First-principles data

formula & symmetry & theory & remark & result \\
\hline
Ta2WAl & P4/mmm & PBEsol & - & elastic constant C13 153.3 GPa; elastic constant C33 309.8 GPa; elastic constant C44 112.0 GPa; Drude plasma energy (mean over directions) 3.818 eV; Drude plasma energy (in the basal plane) 4.138 eV; Drude plasma energy (along c) 3.078 eV \\
RbK2OCl & P4/mbm & PBEsol & - & elastic constant C13 11.26 GPa; elastic constant C33 49.98 GPa; elastic constant C44 10.63 GPa; Poisson's ratio (Hill average) 0.259; longitudinal speed of sound in a polycrystal 3.730 km/s; transverse speed of sound in a polycrystal 2.129 km/s \\
Rb$_3$AuCl$_2$ (rubidium gold chloride) & I4/mmm & PBEsol & - & elastic constant C13 4.36 GPa; elastic constant C33 34.49 GPa; elastic constant C44 4.21 GPa; Poisson's ratio (Hill average) 0.288; longitudinal speed of sound in a polycrystal 2.455 km/s; transverse speed of sound in a polycrystal 1.338 km/s \\
Hf$_4$Pt$_3$NiGe$_4$ (hafnium platinum nickel germanide) & R3m & PBEsol & - & elastic constant C13 106.2 GPa; elastic constant C33 274.2 GPa; elastic constant C44 64.24 GPa; Poisson's ratio (Hill average) 0.313; longitudinal speed of sound in a polycrystal 4.508 km/s; transverse speed of sound in a polycrystal 2.350 km/s \\
Be4ZnSe5 & I-4m2 & PBEsol & - & elastic constant C13 54.65 GPa; elastic constant C33 122.8 GPa; elastic constant C44 58.40 GPa; Poisson's ratio (Hill average) 0.246; longitudinal speed of sound in a polycrystal 5.488 km/s; transverse speed of sound in a polycrystal 3.184 km/s \\
YMnPb & P63/mmc & PBEsol & - & elastic constant C13 35.17 GPa; elastic constant C33 81.07 GPa; elastic constant C44 49.09 GPa; largest spin moment on one atom 3.446 μB; Poisson's ratio (Hill average) 0.251; longitudinal speed of sound in a polycrystal 3.684 km/s \\
Ba$_2$SrS$_3$ (barium strontium sulfide) & P-3m1 & LDA & - & elastic constant C13 39.65 GPa; elastic constant C33 81.69 GPa; elastic constant C44 41.48 GPa; Poisson's ratio (Hill average) 0.264; longitudinal speed of sound in a polycrystal 4.616 km/s; transverse speed of sound in a polycrystal 2.616 km/s \\
Cs$_3$Ag$_3$As$_2$ (cesium silver arsenide) & R-3m & PBEsol & - & elastic constant C13 16.80 GPa; elastic constant C33 41.12 GPa; elastic constant C44 8.91 GPa; Poisson's ratio (Hill average) 0.335; longitudinal speed of sound in a polycrystal 2.391 km/s; transverse speed of sound in a polycrystal 1.191 km/s \\
Ca$_4$As$_2$HI & R-3m & PBEsol & - & elastic constant C13 25.65 GPa; elastic constant C33 29.06 GPa; elastic constant C44 24.51 GPa; Poisson's ratio (Hill average) 0.274; longitudinal speed of sound in a polycrystal 3.921 km/s; transverse speed of sound in a polycrystal 2.189 km/s \\
Ag$_2$ZnSiTe$_4$ & I-4 & PBEsol & - & elastic constant C13 43.47 GPa; elastic constant C33 62.39 GPa; elastic constant C44 24.47 GPa; Poisson's ratio (Hill average) 0.341; longitudinal speed of sound in a polycrystal 3.569 km/s; transverse speed of sound in a polycrystal 1.753 km/s \\
NaMg$_2$AlTe$_4$ (sodium magnesium aluminum telluride) & I-42m & PBEsol & - & elastic constant C13 28.48 GPa; elastic constant C33 29.79 GPa; elastic constant C44 14.35 GPa; Poisson's ratio (Hill average) 0.370; longitudinal speed of sound in a polycrystal 3.371 km/s; transverse speed of sound in a polycrystal 1.530 km/s \\
CoRh$_2$Au intermetallic & I-4m2 & HSE06 & - & elastic constant C13 137.1 GPa; elastic constant C33 250.9 GPa; elastic constant C44 91.82 GPa; largest spin moment on one atom 2.517 μB; Poisson's ratio (Hill average) 0.358; longitudinal speed of sound in a polycrystal 4.308 km/s \\
Hf2RhAu & P4/mmm & PBEsol & - & elastic constant C13 170.1 GPa; elastic constant C33 225.1 GPa; elastic constant C44 46.31 GPa; Poisson's ratio (Hill average) 0.418; longitudinal speed of sound in a polycrystal 3.672 km/s; transverse speed of sound in a polycrystal 1.378 km/s \\
Sc2NiAg & P4/mmm & HSE12s & - & elastic constant C13 76.16 GPa; elastic constant C33 116.5 GPa; elastic constant C44 42.65 GPa; Poisson's ratio (Hill average) 0.323; longitudinal speed of sound in a polycrystal 4.936 km/s; transverse speed of sound in a polycrystal 2.521 km/s \\
KBeSb (potassium beryllium antimonide) & P6$_3$/mmc & PBEsol & - & elastic constant C13 8.18 GPa; elastic constant C33 46.38 GPa; elastic constant C44 15.41 GPa; Poisson's ratio (Hill average) 0.203; longitudinal speed of sound in a polycrystal 4.394 km/s; transverse speed of sound in a polycrystal 2.683 km/s \\
ZnNiSb2 & P-3m1 & PBEsol & - & elastic constant C13 59.67 GPa; elastic constant C33 140.1 GPa; elastic constant C44 42.13 GPa; Drude plasma energy (mean over directions) 5.125 eV; Drude plasma energy (in the basal plane) 5.390 eV; Drude plasma energy (along c) 4.547 eV \\
HfZrMoNi intermetallic & P4mm & PBEsol & - & elastic constant C13 105.2 GPa; elastic constant C33 242.8 GPa; elastic constant C44 48.10 GPa; Poisson's ratio (Hill average) 0.347; longitudinal speed of sound in a polycrystal 4.695 km/s; transverse speed of sound in a polycrystal 2.275 km/s \\
RbYIn$_2$Br$_6$ (rubidium yttrium indium bromide) & R3 & PBEsol & - & elastic constant C13 10.66 GPa; elastic constant C33 11.83 GPa; elastic constant C44 4.70 GPa; Poisson's ratio (Hill average) 0.409; longitudinal speed of sound in a polycrystal 2.070 km/s; transverse speed of sound in a polycrystal 0.812 km/s \\
La2PbSnO6 & R-3 & r²SCAN & - & elastic constant C13 45.57 GPa; elastic constant C33 127.7 GPa; elastic constant C44 35.23 GPa; Poisson's ratio (Hill average) 0.311; longitudinal speed of sound in a polycrystal 4.622 km/s; transverse speed of sound in a polycrystal 2.420 km/s \\
MgCdSn$_2$P$_4$ (magnesium cadmium tin phosphide) & I-4 & PBEsol & - & elastic constant C13 51.19 GPa; elastic constant C33 84.56 GPa; elastic constant C44 38.24 GPa; Poisson's ratio (Hill average) 0.307; longitudinal speed of sound in a polycrystal 4.907 km/s; transverse speed of sound in a polycrystal 2.589 km/s \\
NbRu$_2$Cu intermetallic & P4/mmm & HSE06 & - & elastic constant C13 235.8 GPa; elastic constant C33 325.0 GPa; elastic constant C44 169.6 GPa; Poisson's ratio (Hill average) 0.312; longitudinal speed of sound in a polycrystal 6.138 km/s; transverse speed of sound in a polycrystal 3.206 km/s \\
SrIrNiZn intermetallic & R3m & PBEsol & - & elastic constant C13 26.90 GPa; elastic constant C33 107.1 GPa; elastic constant C44 15.96 GPa; Drude plasma energy (mean over directions) 3.530 eV; Drude plasma energy (in the basal plane) 3.983 eV; Drude plasma energy (along c) 2.379 eV \\
MgTaRh$_2$ intermetallic & P4/mmm & PBEsol & - & elastic constant C13 119.1 GPa; elastic constant C33 170.4 GPa; elastic constant C44 79.44 GPa; Poisson's ratio (Hill average) 0.319; longitudinal speed of sound in a polycrystal 4.362 km/s; transverse speed of sound in a polycrystal 2.249 km/s \\
MgIn2GeN4 & I-42m & HSE06 & - & elastic constant C13 129.3 GPa; elastic constant C33 191.8 GPa; elastic constant C44 111.6 GPa; Poisson's ratio (Hill average) 0.294; longitudinal speed of sound in a polycrystal 6.524 km/s; transverse speed of sound in a polycrystal 3.525 km/s \\
CuCNSe & R3m & PBEsol & - & elastic constant C13 31.93 GPa; elastic constant C33 188.0 GPa; elastic constant C44 8.45 GPa; Poisson's ratio (Hill average) 0.358; longitudinal speed of sound in a polycrystal 4.310 km/s; transverse speed of sound in a polycrystal 2.025 km/s \\
W$_2$Al intermetallic & I4/mmm & HSE06 & - & elastic constant C13 162.1 GPa; elastic constant C33 345.9 GPa; elastic constant C44 99.68 GPa; Poisson's ratio (Hill average) 0.302; longitudinal speed of sound in a polycrystal 5.153 km/s; transverse speed of sound in a polycrystal 2.743 km/s \\
Na2HfSeO6 & R-3 & PBEsol & - & elastic constant C13 91.85 GPa; elastic constant C33 258.8 GPa; elastic constant C44 79.31 GPa; Poisson's ratio (Hill average) 0.259; longitudinal speed of sound in a polycrystal 6.697 km/s; transverse speed of sound in a polycrystal 3.818 km/s \\
La2MnO2 & I4/mmm & PBEsol & not the ground state & elastic constant C13 34.63 GPa; elastic constant C33 65.80 GPa; elastic constant C44 8.63 GPa; largest spin moment on one atom 4.308 μB; Poisson's ratio (Hill average) 0.327; longitudinal speed of sound in a polycrystal 3.757 km/s \\
CdBe$_4$S$_4$Se & I-4m2 & PBEsol & - & elastic constant C13 62.90 GPa; elastic constant C33 140.9 GPa; elastic constant C44 53.74 GPa; Poisson's ratio (Hill average) 0.269; longitudinal speed of sound in a polycrystal 6.395 km/s; transverse speed of sound in a polycrystal 3.594 km/s \\
TiSi$_2$C$_3$ & P6$_3$mc & SOGGA11 & - & elastic constant C13 90.21 GPa; elastic constant C33 424.5 GPa; elastic constant C44 6.59 GPa; Poisson's ratio (Hill average) 0.378; longitudinal speed of sound in a polycrystal 8.883 km/s; transverse speed of sound in a polycrystal 3.930 km/s \\
BeCdZn$_2$S$_4$ (beryllium cadmium zinc sulfide) & R3m & PBEsol & - & elastic constant C13 48.50 GPa; elastic constant C33 156.0 GPa; elastic constant C44 25.84 GPa; Poisson's ratio (Hill average) 0.321; longitudinal speed of sound in a polycrystal 5.307 km/s; transverse speed of sound in a polycrystal 2.723 km/s \\
Ti2Pt2TlSb & I-42d & PBEsol & - & elastic constant C13 118.2 GPa; elastic constant C33 202.2 GPa; elastic constant C44 58.62 GPa; Poisson's ratio (Hill average) 0.343; longitudinal speed of sound in a polycrystal 4.336 km/s; transverse speed of sound in a polycrystal 2.122 km/s \\